Calculated properties

[mBJ] MgZnSc4O8 (F-43m): hole mass (harmonic mean over directions) = 1.570 m_e
[DFT (LDA)] tetragonal Cu2S, -0.5% uniaxial strain along [110] (remark: doubtful): hole mass (harmonic mean over directions) = 1.060 m_e [measured: Cu2S (P21/c): hole mass = 1.82 m_e (2.2e+19 carriers per cm³, 300 K, undoped)]
[DFT-PBEsol] Zn2As2O7 (No. 12), +1% biaxial strain in the (010) plane: hole mass (harmonic mean over directions) = 1.840 m_e, energy relative to the unstrained cell = 0.942 meV/atom, mean in-plane stress, positive in tension = 1.440 GPa
[DFT-PBE] YGaLuN3 (No. 44), at 9 GPa: hole mass (harmonic mean over directions) = 0.534 m_e
[PBE+D3(BJ)] WSTe (No. 160), at 4 GPa: hole mass (harmonic mean over directions) = 0.687 m_e
[DFT-PBEsol] ordered Ga0.75Al0.25N (No. 6), +2.4% uniaxial strain along [010]: hole mass (harmonic mean over directions) = 0.562 m_e, energy relative to the unstrained cell = 5.603 meV/atom, uniaxial stress, positive in tension = 6.790 GPa
[DFT-PBEsol] Al2LuLaO6 (No. 123), at 5 GPa (remark: doubtful): hole mass (harmonic mean over directions) = 0.836 m_e
[DFT-PBEsol] Al2ScYN4 (No. 25), -4.5% uniaxial strain along [100]: hole mass (harmonic mean over directions) = 0.411 m_e, energy relative to the unstrained cell = 31.74 meV/atom, uniaxial stress, positive in tension = -21.66 GPa